{"compound": "ScMo₂In₄", "space_group": "No. 139", "method": "DFT-HSE06", "formation energy [eV/atom]": 0.04}
{"compound": "V₂MoSe₆", "space_group": "No. 12", "method": "PET-OMAD-S (machine-learned potential)", "remark": "doubtful: it includes the strain energy of another functional's geometry", "formation energy [eV/atom]": -0.69}
{"compound": "MnPt₄CoNi₃", "space_group": "No. 44", "method": "DFT-r2SCAN", "formation energy [eV/atom]": -0.20}
{"compound": "Y₄NbN₅", "space_group": "No. 79", "method": "MS-PBEl", "remark": "doubtful: it includes the strain energy of another functional's geometry", "formation energy [eV/atom]": -1.51}
{"compound": "RhAl₃", "space_group": "No. 194", "method": "BLYP", "remark": "doubtful: it includes the strain energy of another functional's geometry", "formation energy [eV/atom]": -0.66}
{"compound": "Al₅P₂As₃", "space_group": "No. 44", "method": "PET-OMAD-S+D3(BJ) (machine-learned potential)", "formation energy [eV/atom]": -0.42}
{"compound": "Mg₂LaPt", "space_group": "No. 63", "method": "DFT-r2SCAN", "formation energy [eV/atom]": -0.75}
{"compound": "β-Li₃TaO₄", "method": "DFT-HSE06", "remark": "doubtful: it includes the strain energy of another functional's geometry", "formation energy [eV/atom]": -2.61}
{"compound": "Cd4Mg3ZnO8", "space_group": "P1", "method": "WC", "remark": "doubtful: it includes the strain energy of another functional's geometry", "formation energy [eV/atom]": -1.66}
{"compound": "Rb₅AgAs₂", "space_group": "No. 166", "method": "DFT-r2SCAN", "formation energy [eV/atom]": -0.44}
{"compound": "ScHfZn₂", "space_group": "No. 225", "method": "DFT-r2SCAN", "formation energy [eV/atom]": -0.29}
{"compound": "Ca₂AgCu₃P₄", "space_group": "No. 115", "method": "DFT-PBEsol", "formation energy [eV/atom]": -0.55}
{"compound": "SrPb₂B₃P₃O₁₅", "space_group": "No. 5", "method": "TM", "remark": "doubtful: it includes the strain energy of another functional's geometry", "formation energy [eV/atom]": -2.36}
{"compound": "Al₂InSi₃C₃N₃", "space_group": "No. 157", "method": "MACE-MPA-0+D3(BJ) (machine-learned potential)", "formation energy [eV/atom]": -0.66}
{"compound": "Ba₄Au₂S₄BrCl", "space_group": "No. 10", "method": "DFT-HSE06", "remark": "doubtful: it includes the strain energy of another functional's geometry", "formation energy [eV/atom]": -1.74}
{"compound": "Ta₂TeSe₂", "space_group": "No. 6", "method": "PET-OMat-S (machine-learned potential)", "formation energy [eV/atom]": -0.58}
{"compound": "YZrCu₂Ga₂", "space_group": "No. 187", "method": "DFT-PBEsol", "formation energy [eV/atom]": -0.52}
{"compound": "In₂Ga₂AlSb₅", "space_group": "No. 119", "method": "DFT-PBEsol", "formation energy [eV/atom]": -0.08}
{"compound": "ZrTi6Si4", "space_group": "R-3m", "method": "DFT (LDA)", "remark": "doubtful: it includes the strain energy of another functional's geometry", "formation energy [eV/atom]": -0.70}
{"compound": "Ca₃WN₃", "space_group": "No. 176", "method": "DFT-r2SCAN", "formation energy [eV/atom]": -1.03}
{"compound": "Ti₆Bi₂P", "space_group": "No. 189", "method": "MACE-MPA-0 (machine-learned potential)", "formation energy [eV/atom]": -0.51}
{"compound": "YInCu₂Sn₂S₆", "space_group": "No. 5", "method": "LAK", "remark": "doubtful: it includes the strain energy of another functional's geometry", "formation energy [eV/atom]": -0.87}
{"compound": "AgAlSiTe₄", "space_group": "No. 82", "method": "DFT-PBEsol", "formation energy [eV/atom]": -0.19}
{"compound": "Ga₃Al₂N₂Sb₃", "space_group": "No. 8", "method": "DFT-PBEsol", "formation energy [eV/atom]": -0.02}